Calculated properties

compound, case, functional, remark, "removal energy (at the easiest site found, with any ligands taken from the surface) [eV]"
"hydroxylated monoclinic HfO2(-111) surface bearing 2.3 terminal OH/nm² and 2.3 bridging OH/nm², after 4.6 OH/nm² were substituted by Cl", "removal of one surface atom as HfCl4(g), 1.31 nm² cell", HSE06//r2SCAN+rVV10, not checked against measurements; an upper bound, 6.27
"Si(100)-p(2×2) + 3.4 HF/nm², adsorbed on the bare buckled-dimer surface", "removal of one surface atom as SiF(g), 1.18 nm² cell", HSE06//r2SCAN+rVV10, not checked against measurements; an upper bound, 6.16
"Ru(0001) slab, initially bare, with Cl surface coverage of 5.3 atoms per square nanometre", "removal of one surface atom as RuCl3(g), 0.76 nm² cell", r2SCAN+rVV10, not checked against measurements; an upper bound, 9.78
"Mo(110) slab, initially bare, with Cl surface coverage of 10.7 atoms per square nanometre", "removal of one surface atom as MoCl5(g), 0.84 nm² cell", r2SCAN+rVV10, not checked against measurements; an upper bound, 7.59
"Cu(100) slab, initially bare, with N surface coverage of 15.8 atoms per square nanometre", "removal of one surface atom as Cu(g), 1.01 nm² cell", RPBE//r2SCAN+rVV10, "not checked against measurements; a rebuilt layer, which a real surface needn't reach; an upper bound", 3.32
"F-substituted, OH-terminated amorphous Al2O3 (rearranged, 3.6 OH nm⁻² replaced)", "removal of one surface atom as AlF3(g), 1.11 nm² cell", RPBE//r2SCAN+rVV10, "not checked against measurements; a rebuilt layer, which a real surface needn't reach; an upper bound; one patch of a glass that a learned potential made", 3.04
"Al(111) slab, initially bare, with Br surface coverage of 10.9 atoms per square nanometre", "removal of one surface atom as AlBr2(g), 0.83 nm² cell", RPBE//r2SCAN+rVV10, "not checked against measurements; a rebuilt layer, which a real surface needn't reach; an upper bound", 1.18
clean (101) surface of anatase TiO2 with 1.7 O nm⁻² exchanged for Br at a ratio of 2 Br per O, "removal of one surface atom as TiBr4(g), 1.16 nm² cell", HSE06//r2SCAN+rVV10, not checked against measurements; an upper bound, 5.53